* ScAlN$_{2}$ (space group P3m1): DFT (LDA) calculated band gap 3.22 eV